| formula | system | functional | remark | result |
|---|---|---|---|---|
| polar orthorhombic HfO$_{2}$ (space group 29) with a cation-site Sn fraction of 25% | stress-free, one quasi-random Hf24Sn8O64 cell, uniform polarization reversal through the tetragonal structure | LDA | not checked against measurements; the tetragonal structure is distorted | polarization switching barrier 63.0 meV per formula unit; energy difference between the reversed and initial states at fixed dopant positions 0.1 meV per formula unit; spontaneous polarization P$_{s}$ (half the switched charge along c) 50.4 μC cm⁻² |
| wurtzite AlN alloyed with Mg and Ta at 25% and 12.5% of the cation sites, respectively | (0001) film at -2% biaxial strain, one quasi-random Al30Mg12Ta6N48 cell, uniform polarization reversal through the layered hexagonal structure | r2SCAN+rVV10 | not checked against measurements | polarization switching barrier 373.5 meV per formula unit; energy difference between the reversed and initial states at fixed dopant positions -0.8 meV per formula unit; spontaneous polarization P$_{s}$ (half the switched charge along c) 133.1 μC cm⁻² |
| ZrO$_{2}$ in the polar orthorhombic Pca2_1 structure with Ce replacing 12.5% of the cations, the dopants filling adjacent (001) cation planes of the polar phase in turn | stress-free, Zr28Ce4O64 cell, lowest unconstrained path found for polarization reversal in 32 formula units | GGA-PBEsol | not checked against measurements; its saddle is one of uniform reversal | polarization switching barrier 14.1 meV per formula unit |
| polar Pca2₁ phase of ZrO$_{2}$ with 3.12 cat.% Mg and compensating vacancies on 1.56% of O sites | (001) film at +3% biaxial strain, one quasi-random Zr31MgO63 cell, lowest unconstrained path found for polarization reversal in 32 formula units | r2SCAN+rVV10 | not checked against measurements; the path passes a structure below both polar states; its saddle is one of uniform reversal | polarization switching barrier 9.0 meV per formula unit |
| Hf$_{0.25}$Zr$_{0.75}$O$_{2}$ in the polar orthorhombic Pca2_1 phase | stress-free, one quasi-random Zr24Hf8O64 cell, lowest unconstrained path found for polarization reversal in 32 formula units | r2SCAN+rVV10 | not checked against measurements; its saddle is one of uniform reversal | polarization switching barrier 51.1 meV per formula unit |
| polar orthorhombic Hf$_{0.5}$Zr$_{0.5}$O$_{2}$ (space group 29) with a cation-site Ce fraction of 3.12% | stress-free, one quasi-random Zr16Hf15CeO64 cell, uniform polarization reversal through the tetragonal structure | GGA-PBEsol | not checked against measurements | polarization switching barrier 51.9 meV per formula unit; energy difference between the reversed and initial states at fixed dopant positions 0.2 meV per formula unit; spontaneous polarization P$_{s}$ (half the switched charge along c) 53.1 μC cm⁻² |
| wurtzite AlN alloyed with Ca and Ta at 16.7% and 8.33% of the cation sites, respectively | stress-free, one quasi-random Al36Ca8Ta4N48 cell, uniform polarization reversal through the layered hexagonal structure | LDA | not checked against measurements | polarization switching barrier 154.3 meV per formula unit; energy difference between the reversed and initial states at fixed dopant positions 19.4 meV per formula unit; spontaneous polarization P$_{s}$ (half the switched charge along c) 122.9 μC cm⁻² |
| wurtzite GaN doped with 4.17% B on the cation sites | (0001) film at 0% biaxial strain, one quasi-random Ga46B2N48 cell, uniform polarization reversal through the layered hexagonal structure | HSE06 on r2SCAN+rVV10 geometries | not checked against measurements | polarization switching barrier 532.8 meV per formula unit |
| polar orthorhombic (Pca21) HfO2 | (001) film at +1% biaxial strain, uniform polarization reversal through the tetragonal structure | LDA | not checked against measurements | polarization switching barrier 84.5 meV per formula unit; spontaneous polarization P$_{s}$ (half the switched charge along c) 53.9 μC cm⁻² |
| wurtzite GaN doped with 8.33% Y on the cation sites | (0001) film at -2% biaxial strain, one quasi-random Ga44Y4N48 cell, lowest unconstrained path found for polarization reversal in 48 formula units | HSE06 on r2SCAN+rVV10 geometries | not checked against measurements | polarization switching barrier 97.1 meV per formula unit |
| polar orthorhombic (Pca21) Hf0.5Zr0.5O2 with Al on 6.25% of the cation sites and compensating vacancies on 1.56% of the O sites | (111) film at +2% biaxial strain, one quasi-random Hf15Zr15Al2O63 cell, uniform polarization reversal through the tetragonal structure | HSE06 on r2SCAN+rVV10 geometries | not checked against measurements; the tetragonal structure is distorted | polarization switching barrier 41.3 meV per formula unit |
| polar Pca2₁ phase of HfO$_{2}$ with 3.12 cat.% Be and compensating vacancies on 1.56% of O sites | stress-free, one quasi-random Hf31BeO63 cell, uniform polarization reversal with oxygen crossing the cation planes, through Pbcm | HSE06 on r2SCAN+rVV10 geometries | not checked against measurements | polarization switching barrier 201.4 meV per formula unit |
| charge-compensated Gd/Ti co-doped polar orthorhombic ZrO$_{2}$ (Pca2_1) with Gd on 6.25% and Ti on 3.12% of cation sites and vacancies on 1.56% of O sites | stress-free, one quasi-random Zr29Gd2TiO63 cell, uniform polarization reversal through the tetragonal structure | r²SCAN | not checked against measurements | polarization switching barrier 19.6 meV per formula unit; energy difference between the reversed and initial states at fixed dopant positions 0.4 meV per formula unit; spontaneous polarization P$_{s}$ (half the switched charge along c) 45.2 μC cm⁻² |
| substoichiometric polar Pca2_1 HfO$_{2}$ with uncompensated oxygen vacancies occupying 3.12% of the O sublattice | stress-free, Hf32O62 cell, uniform polarization reversal through the tetragonal structure | GGA-PBEsol | not checked against measurements | polarization switching barrier 76.1 meV per formula unit; energy difference between the reversed and initial states at fixed dopant positions 0.0 meV per formula unit; spontaneous polarization P$_{s}$ (half the switched charge along c) 55.8 μC cm⁻² |
| wurtzite ZnO doped with 4.17% Be on the cation sites | stress-free, one quasi-random Zn46Be2O48 cell, uniform polarization reversal through the layered hexagonal structure | HSE06 on r2SCAN+rVV10 geometries | not checked against measurements | polarization switching barrier 147.4 meV per formula unit |
| wurtzite AlN alloyed with Zn and Ti at 25% and 25% of the cation sites, respectively | stress-free, one quasi-random Al24Zn12Ti12N48 cell, lowest unconstrained path found for polarization reversal in 48 formula units | r2SCAN+rVV10 | not checked against measurements; may be too low | polarization switching barrier 77.6 meV per formula unit |